Simulation summary

Ba₂SrScO₆ (No. 225) / PBEsol / E_form -2.30 eV per atom